## the gas-phase dissociative ionization e⁻ + AsMe2(NHtBu) → AsMe2⁺ + NHtBu + 2 e⁻
ωB97M-V//ωB97X-D3(BJ) results
remark: not checked against measurements
thermochemical reaction threshold ΔE(0 K): 10.48 eV

## gas-phase dissociative electron attachment e⁻ + AlMe2(StBu) → AlMe2⁻ + StBu
CCSD(T)//ωB97X-D3(BJ) results
remark: not checked against measurements
thermochemical reaction threshold ΔE(0 K): 3.04 eV

## the gas-phase dissociative electron attachment e⁻ + CrO2(OiPr)2 → CrO(OiPr)2 + O⁻
ωB97M-V//ωB97X-D3(BJ) results
remark: not checked against measurements; the double hybrid and the other functionals disagree
thermochemical reaction threshold ΔE(0 K): 2.57 eV

## gas-phase dissociative electron attachment e⁻ + CoCl2(NCMe) → CoCl(NCMe) + Cl⁻, NCMe: acetonitrile
CCSD(T)//ωB97X-D3(BJ) results
remark: not checked against measurements
thermochemical reaction threshold ΔE(0 K): -0.01 eV

## dissociative electron attachment to gas-phase WF$_{5}$(OH) forming OH⁻ and WF$_{5}$
CCSD(T)//ωB97X-D3(BJ) results
remark: not checked against measurements
thermochemical reaction threshold ΔE(0 K): 2.34 eV

## dissociative electron capture by gaseous SeH(NiPr$_{2}$) to give Se(NiPr$_{2}$)⁻ and atomic hydrogen
B2GP-PLYP-D3(BJ)//ωB97X-D3(BJ) results
remark: not checked against measurements
thermochemical reaction threshold ΔE(0 K): 1.25 eV

## the gas-phase dissociative electron attachment e⁻ + VCl3(NHMe) → VCl2(NHMe)⁻ + Cl
CCSD(T)//ωB97X-D3(BJ) results
remark: not checked against measurements; some of this molecule's thresholds have a large triples correction
thermochemical reaction threshold ΔE(0 K): 1.80 eV

## Cl⁻ + GeCl$_{2}$(OSiH$_{3}$)⁺ ion-pair channel of gas-phase GeCl$_{3}$(OSiH$_{3}$) under electron impact
CCSD(T)//ωB97X-D3(BJ) results
remark: not checked against measurements
thermochemical reaction threshold ΔE(0 K): 8.45 eV

## the gas-phase dissociative electron attachment e⁻ + Ge(OH)(Me-amd) → Ge(Me-amd)⁻ (rearranged) + OH, Me-amd: N,N'-dimethylacetamidinato
CCSD(T)//ωB97X-D3(BJ) results
remark: not checked against measurements
thermochemical reaction threshold ΔE(0 K): 4.11 eV

## gas-phase dissociative ionization e⁻ + SiI(NMe2)2 → SiI(NMe2) + NMe2⁺ (rearranged) + 2 e⁻
PBE0-D3(BJ)//ωB97X-D3(BJ) results
remark: not checked against measurements
thermochemical reaction threshold ΔE(0 K): 7.95 eV

## gas-phase dissociative electron attachment e⁻ + SeCl(OSiMe3) → Se(OSiMe3)⁻ + Cl
ωB97M-V//ωB97X-D3(BJ) results
remark: not checked against measurements
thermochemical reaction threshold ΔE(0 K): 0.62 eV

## gas-phase dissociative ionization e⁻ + P(SiMe3)Cl2 → PCl2⁺ + SiMe3 + 2 e⁻
CCSD(T)//ωB97X-D3(BJ) results
remark: not checked against measurements
thermochemical reaction threshold ΔE(0 K): 11.52 eV

## gas-phase dissociative ionization e⁻ + WO2(OMe)2 → WO(OMe)2 + O⁺ + 2 e⁻
CCSD(T)//ωB97X-D3(BJ) results
remark: not checked against measurements
thermochemical reaction threshold ΔE(0 K): 20.40 eV

## gas-phase ion-pair formation e⁻ + Mn(OH)(acac) → Mn(OH)⁺ + acac⁻ + e⁻, acac: acetylacetonato
r2SCAN-D4//ωB97X-D3(BJ) results
remark: not checked against measurements
thermochemical reaction threshold ΔE(0 K): 9.17 eV

## gas-phase dissociative electron attachment e⁻ + PdCpH → PdCp + H⁻
PBE0-D3(BJ)//ωB97X-D3(BJ) results
remark: not checked against measurements; a structure keeps a stray imaginary mode
thermochemical reaction threshold ΔE(0 K): 1.80 eV

## the gas-phase dissociative electron attachment e⁻ + La(OAc)3 → La(OAc)2 + OAc⁻
ωB97M-V//ωB97X-D3(BJ) results
remark: not checked against measurements
thermochemical reaction threshold ΔE(0 K): 2.88 eV

## gas-phase ion-pair formation e⁻ + BCl2(hfac) → BCl(hfac)⁺ + Cl⁻ + e⁻, hfac: hexafluoroacetylacetonato
ωB97M-V//ωB97X-D3(BJ) results
remark: not checked against measurements
thermochemical reaction threshold ΔE(0 K): 6.91 eV

## gas-phase dissociative ionization e⁻ + CrO2(OEt)2 → CrO(OEt)2⁺ + O + 2 e⁻
r2SCAN-D4//ωB97X-D3(BJ) results
remark: not checked against measurements; the double hybrid and the other functionals disagree
thermochemical reaction threshold ΔE(0 K): 12.95 eV

## the gas-phase dissociative electron attachment e⁻ + MgCl(OSiMe3) → Mg(OSiMe3)⁻ + Cl
CCSD(T)//ωB97X-D3(BJ) results
remark: not checked against measurements
thermochemical reaction threshold ΔE(0 K): 3.33 eV

## the gas-phase dissociative electron attachment e⁻ + Ta(NtBu)(NH2) → Ta(NH2)⁻ + NtBu
CCSD(T)//ωB97X-D3(BJ) results
remark: not checked against measurements; spin-contaminated
thermochemical reaction threshold ΔE(0 K): 5.82 eV

## gas-phase dissociative ionization e⁻ + Mn(EtCp)(OH) → Mn(OH)⁺ + EtCp + 2 e⁻
ωB97M-V//ωB97X-D3(BJ) results
remark: not checked against measurements
thermochemical reaction threshold ΔE(0 K): 10.64 eV

## the gas-phase dissociative electron attachment e⁻ + BH(tBu)2 → BH(tBu)⁻ + tBu
PBE0-D3(BJ)//ωB97X-D3(BJ) results
remark: not checked against measurements; a ground state's spin is unsure
thermochemical reaction threshold ΔE(0 K): 3.68 eV

## dissociative ionization of gaseous Cr(CO)$_{4}$(PH$_{3}$) by electron impact to give Cr(CO)$_{4}$ + PH$_{3}$⁺ + 2 e⁻
ωB97M-V//ωB97X-D3(BJ) results
remark: not checked against measurements
thermochemical reaction threshold ΔE(0 K): 11.12 eV

## gas-phase ion-pair formation e⁻ + Zr(OMe)4(SMe2) → Zr(OMe)3(SMe2)⁺ + OCH3⁻ + e⁻
r2SCAN-D4//ωB97X-D3(BJ) results
remark: not checked against measurements
thermochemical reaction threshold ΔE(0 K): 7.55 eV

## gas-phase ion-pair formation e⁻ + IrCp(CO)(NCMe) → IrCp(NCMe)⁻ + CO⁺ + e⁻, NCMe: acetonitrile
r2SCAN-D4//ωB97X-D3(BJ) results
remark: not checked against measurements
thermochemical reaction threshold ΔE(0 K): 15.20 eV

## gas-phase dissociative ionization e⁻ + MgCp2(OH2) → MgCp(OH2) + Cp⁺ + 2 e⁻
PBE0-D3(BJ)//ωB97X-D3(BJ) results
remark: not checked against measurements
thermochemical reaction threshold ΔE(0 K): 11.48 eV

## gas-phase dissociative electron attachment e⁻ + Mo(NtBu)Br → MoBr + NtBu⁻
CCSD(T)//ωB97X-D3(BJ) results
remark: not checked against measurements; some of this molecule's thresholds have a large triples correction
thermochemical reaction threshold ΔE(0 K): 4.61 eV

## gas-phase dissociative ionization e⁻ + As(NH2)(OtBu)2 → As(NH2)(OtBu)⁺ + OtBu + 2 e⁻
r2SCAN-D4//ωB97X-D3(BJ) results
remark: not checked against measurements
thermochemical reaction threshold ΔE(0 K): 9.37 eV

## gas-phase dissociative ionization e⁻ + PCl2(OSiMe3) → PCl2 + OSiMe3⁺ (rearranged) + 2 e⁻
CCSD(T)//ωB97X-D3(BJ) results
remark: not checked against measurements
thermochemical reaction threshold ΔE(0 K): 10.49 eV

## reaction Mn(NH$_{2}$)(CO)$_{3}$(g) + e⁻ → Mn(NH$_{2}$)(CO)$_{2}$⁺(g) + CO(g) + 2e⁻
PBE0-D3(BJ)//ωB97X-D3(BJ) results
remark: not checked against measurements
thermochemical reaction threshold ΔE(0 K): 7.70 eV

## gas-phase ion-pair formation e⁻ + TiH(vinyl)3 → Ti(vinyl)3⁺ + H⁻ + e⁻
r2SCAN-D4//ωB97X-D3(BJ) results
remark: not checked against measurements
thermochemical reaction threshold ΔE(0 K): 7.88 eV

## gas-phase ion-pair formation e⁻ + Ti(OMe)4(AsH3) → Ti(OMe)3(AsH3)⁺ + OCH3⁻ + e⁻
ωB97M-V//ωB97X-D3(BJ) results
remark: not checked against measurements
thermochemical reaction threshold ΔE(0 K): 7.85 eV